DFT results

formula  space group  method  remark  formation enthalpy [eV per atom]
hexagonal BeAuAs  P63mc  r2SCAN  -  -0.05
monoclinic BaP4  P21/c  PET-OMAD-S (machine-learned potential)  doubtful: it relaxed to a cell whose proportions differ from the given one's by over 8%  -0.43
SrAuAg  P-6m2  LDA  -  -0.50
cubic IrFe3  Pm-3n  HSE06  -  -0.20